{"formula": "C6H7N3O3", "sg": "P21/c", "case": "+0.8% biaxial strain in the (001) plane", "xc": "DFT (LDA)", "computed electronic band gap [eV]": 3.03}